Simulation summary

formula & symmetry & system & functional & remark & E_surf [J/m²] \\
\hline
As3Se4 (001) surface & C2/m & - & r2SCAN+rVV10 & - & 0.16 \\
Pb18TiSiO22 & I4 & (112) surface & r2SCAN+rVV10 & may be polar & 0.59 \\
MnFeSi2 (102) surface & P2_1 & - & DFT-r2SCAN & - & 1.91 \\
Ba8ScRh7F40 (1-10) surface & P-1 & - & DFT-r2SCAN & - & 0.22 \\
Cs2GeTe3O12 & R-3m & (11-20) surface & DFT-r2SCAN & may be polar & 1.20 \\
TlCuTe (11-22) surface & P-6m2 & - & r2SCAN+rVV10 & - & 0.45 \\
RbNd2CuS4 (110) surface & Cmcm & - & r2SCAN+rVV10 & - & 0.74 \\
Bi2MoO6 (111) surface & Aea2 & - & DFT-r2SCAN & - & 0.58 \\